DFT results

Li₂SrBr₄ (Imma, No. 74) by a calculation of Eu²⁺'s light (r2SCAN+U ΔSCF and a learned potential's force constants) -> FWHM of the Eu²⁺ emission band at 300 K 246 meV